formula & space group & system & theory & remark & result & experimental value \\
\hline
RbLiTa2O6 & R32 & on the lattice of KLiTa2O6 & DFT-PBEsol & - & reciprocal of the direction-averaged inverse hole effective mass 1.806 m₀ & - \\
orthorhombic Sc$_{2}$InAlN$_{4}$ & Pmmm & (001) biaxial strain, ε = +1.5% & AM05 & - & reciprocal of the direction-averaged inverse hole effective mass 0.297 m₀ & - \\
BeCd2ZnSe4 & Pm & - & PBE+D3 & - & reciprocal of the direction-averaged inverse hole effective mass 0.277 m₀ & - \\
Ba2ZrPbO6 & Fm-3m & +0.75% biaxial strain in the (111) plane & DFT-PBE & - & reciprocal of the direction-averaged inverse hole effective mass 1.280 m₀ & - \\
orthorhombic ordered WS$_{1.5}$Te$_{0.5}$ & Pmc2$_{1}$ & -1.2% strain applied along the [100] axis & DFT-PBE & - & reciprocal of the direction-averaged inverse hole effective mass 0.838 m₀ & - \\
tetragonal Ba$_{2}$SrTi$_{3}$O$_{9}$ & P4mm & (001) biaxial strain, ε = -0.8% & DFT-PBE & - & reciprocal of the direction-averaged inverse hole effective mass 1.526 m₀; total energy per atom referenced to zero strain 1.311 meV/atom; ⟨σ$_{∥}$⟩ (tension positive) -1.960 GPa & - \\
orthorhombic silicon(IV) oxide (SiO$_{2}$) & C222$_{1}$ & (100) biaxial strain, ε = -4.5% & GLLB-SC & doubtful & reciprocal of the direction-averaged inverse hole effective mass 2.459 m₀ & - \\
tetragonal ordered Ge$_{0.2}$Si$_{0.8}$C & I$\bar{4}$m2 & - & GFN1-xTB (tight binding) & doubtful & reciprocal of the direction-averaged inverse hole effective mass 0.689 m₀ & - \\
tetragonal ordered CdSe$_{0.8}$Te$_{0.2}$ & I$\bar{4}$m2 & - & DFT-PBE & - & reciprocal of the direction-averaged inverse hole effective mass 0.132 m₀ & - \\
rhombohedral Li$_{2}$SnMoO$_{6}$ & R3 & - & SCAN & doubtful & reciprocal of the direction-averaged inverse hole effective mass 3.026 m₀ & - \\
W4Se7Te & P3m1 & +2% biaxial strain in the (0001) plane & PBE+D3(BJ) & - & reciprocal of the direction-averaged inverse hole effective mass 0.951 m₀; total energy per atom referenced to zero strain 10.70 meV/atom; ⟨σ$_{∥}$⟩ (tension positive) 4.138 GPa & - \\
plumbous iodide (PbI$_{2}$) & - & nanosheet & optB88-vdW & - & reciprocal of the direction-averaged inverse hole effective mass 1.274 m₀; average two-dimensional elastic modulus E$_{2D}$ 14.19 N/m & - \\
NaCrSe2 & C2/m & at 1 GPa & mBJ & not the ground state & reciprocal of the direction-averaged inverse hole effective mass 0.535 m₀; largest local spin magnetic moment μ$_{spin}$ 2.754 Bohr magnetons & NaCrSe2 (R-3m) at ambient pressure: ordered moment 2.36 μB (for Cr, powder neutron diffraction) \\
orthorhombic Zn$_{3}$SeTe$_{2}$ & Cmc2$_{1}$ & - & DFT-PBE & - & reciprocal of the direction-averaged inverse hole effective mass 0.220 m₀ & - \\
orthorhombic ordered Ta$_{0.25}$Nb$_{0.75}$N & Pmm2 & - & DFT-r2SCAN & doubtful & reciprocal of the direction-averaged inverse hole effective mass 0.232 m₀ & - \\
tetragonal ordered In$_{0.5}$Al$_{0.5}$P & P$\bar{4}$m2 & -3% strain applied along the [001] axis & DFT-PBEsol & - & reciprocal of the direction-averaged inverse hole effective mass 0.252 m₀; total energy per atom referenced to zero strain 4.054 meV/atom; uniaxial normal stress (compression negative) -1.823 GPa & - \\